Crystal & Symmetry & Theory & Cell volume per atom [Å^3/atom] \\
\hline
GeSi$_5$ & P3m1 & GFN1-xTB (tight binding) & 22.3 \\